DFT results

Crystal, Space group, Case, Method, Remark, Result, lab value
AlSi7C7N, R3m, carriers: electrons, a thermal average over PBEsol's bands (fitted to HSE06's), -, electrons' conductivity mass on HSE06's bands 0.308 mₑ, -
ZnCd2AsI3, "Pm, No. 6", -, "derived from AMSET without the carriers' screening of phonons (r2SCAN's bands fitted to HSE06's, with spin-orbit coupling), and from the phonons' Boltzmann equation (r2SCAN+rVV10)", -, peak figure of merit with electrons at 600 K for the lattice scaled from 300 K 0.37, -
Pb4Sn2TaAsO13, C2, -, r2SCANh, -, calculated least direct gap 2.57 eV; density 8.90 g/cm³; energy above competing phases 43 meV/atom, -
MgThAsN, "R-3m, No. 166", -, r²SCAN, -, shear modulus 48 GPa; Young's modulus 121 GPa, -
ScZrTc4, P63mc, -, r²SCAN, -, net moment 0.00 μB per atom, -
FeSeS, "Pmn2_1, No. 31", -, HSE, -, calculated band gap 1.77 eV, -
Mo5NiSi2, P-4m2, -, r²SCAN, -, shear modulus 101 GPa; Young's modulus 268 GPa, -
InY17Ba6O32, "Pm, No. 6", -, HSE, -, calculated band gap 2.73 eV, -
MnLiNa2F5, "Ima2, No. 46", (011) surface plane, r2SCAN+U, -, surface energy 0.54 J/m², -
CoSbS, Pbca, -, HSE, -, calculated band gap 1.31 eV, "band gap 0.69 eV (thermal gap from high-temperature resistivity, Arrhenius fit of resistivity)"
Be2Ti2C3, "R-3m, No. 166", (01-18) surface plane, r²SCAN, -, surface energy 1.98 J/m², -
AcPSe3, P21/m, -, r2SCANh, -, "electronic permittivity 7.29; lowest optical vibration at Γ 39 cm⁻¹; highest vibration at Γ, with the longitudinal shift 387 cm⁻¹", -
DySb, "Fm-3m, No. 225", -, r²SCAN, -, resistivity at 300 K 22.0 μΩ cm, -
Tb3Ge2ReO12, "I4_1/a, No. 88", NSP calculation, r²SCAN, 4f levels left out, calculated band gap 1.45 eV, -
Ti3Al8N12, "P31m, No. 157", -, GGA-PBEsol, -, density 3.57 g/cm³; energy above competing phases 155 meV/atom, -
Sc3AsSe2, R-3m, -, r²SCAN, -, volume 20.6 Å³ per atom, -
Al3Ca2O6, "I-43m, No. 217", -, "PBEsol, at 300 K with vibrations", -, volume at 300 K with vibrations by PBEsol 16.62 Å³ per atom, -
ZrNb2WO20As4, "P4, No. 75", -, r2SCAN+rVV10, -, density 5.17 g/cm³; cohesive energy 5.59 eV/atom, -
FeTcV2, "Fm-3m, No. 225", -, r²SCAN, -, "spin polarisation of the current, negative for the minority spin -1 %; lowest plasma frequency of any direction 5.19 eV; highest plasma frequency of any direction 5.19 eV; resistivity times mean free path 7.9 10⁻¹⁶ Ω m²; resistivity times mean free path, along the best axis 7.9 10⁻¹⁶ Ω m²; resistivity times mean free path, along the worst axis 7.9 10⁻¹⁶ Ω m²", -
KAl3SnP4, P3m1, -, r2SCAN+rVV10, -, net moment 0.00 μB per atom, -
SnBe7Te8, "P3m1, No. 156", (11-22) surface plane, GGA-PBEsol, may be polar, surface energy 0.51 J/m², -
SbAsSe3, "C2, No. 5", -, r2SCAN+rVV10, -, energy of formation -0.19 eV per atom, -
VCu2LiS4, "P-42m, No. 111", -, r²SCAN, -, energy of formation -0.90 eV per atom, -
Pb3Bi2Te6, C2/m, -, derived from perturbation theory for the dielectric response (r2SCAN), -, largest principal refractive index 5.43; mean Born charge of Bi 8.29 e, -
BiY2CsO6, "R-3, No. 148", -, r²SCAN, -, volume 21.4 Å³ per atom, -
t-HfO2, -, -, HSE, -, net moment 0.00 μB per atom, -
Ni8Zr3Mg, "R3m, No. 160", -, r²SCAN, -, bulk modulus 173 GPa, -
Al4Au4Ba3, "Immm, No. 71", spin-orbit: if heavy, "derived from Eliashberg theory (on r2SCAN's linear response, with PBEsol's spin-orbit correction)", -, depairing current density without defects 7 MA/cm², -
Be2Pd, "Pnma, No. 62", -, r2SCAN with the coupling to phonons, -, "Sommerfeld coefficient γ in r2SCAN, with any correction for spin-orbit coupling 2.22 mJ/(mol K²)", -
ScAgBaTe3, "Cmcm, No. 63", -, r²SCAN, -, net moment 0.00 μB per atom, -
Al2GaP3, "Amm2, No. 38", (010) surface plane, r²SCAN, -, surface energy 0.93 J/m², -
Ta4GeTe, "P4/nmm, No. 129", -, "Meep, on r2SCAN", -, contrast of the mask's dense lines 92.7 %; mask's difference in best focus between two pitches 8.1 nm, -